α-alumina (R$\bar{3}$c, #167), La$_\text{Al}$-Cu$_\text{i}$ complex, charge +1, atom: Al with 6 O at 1.81 to 2.11 Å and 1 Cu at 2.17 Å, 2.2 Å from the defect by PBEsol ΔSCF on r²SCAN geometries (remark: such values missed their lab check, which had only other elements) -> change in aluminum 2p binding energy from its perfect-crystal value 0.18 eV
cubic yttrium oxide (Ia$\bar{3}$, #206), Zr$_\text{Y}$-V$_\text{O}$ complex, charge 0, spin 1/2, on the Y site with 6 O at a mean 2.28 Å, about C1 symmetry, nucleus: Y with 5 O at 2.23 to 2.32 Å, 4.3 Å from the atom with the most spin by PBEsol on HSE06 geometries -> spin-up minus spin-down electron count in the atom's Voronoi cell 0.095 electrons
cubic rhodium aluminide (RhAl) (Pm$\bar{3}$m, #221), neutral V$_\text{Al}$, rich limits set by the pure elements or spontaneous vacancies, ignoring other compounds by RPBE on r²SCAN geometries (remark: not checked against measurements) -> formation energy in the Rh-rich limit 0.00 eV, formation energy in the Al-rich limit 1.59 eV
cubic Sc2O3 (Ia-3), Al on Sc's site next to F on O's site, charge +1, C1 symmetry, atom: the defect's Al, with 5 O and 1 F as neighbours by DFT-r2SCAN -> largest principal self-force constant with all other atoms frozen 17.2 eV/Å², second-largest eigenvalue of the single-atom Hessian (all other atoms frozen) 16.1 eV/Å², self-force constant along the softest principal axis with the rest of the lattice frozen 12.6 eV/Å²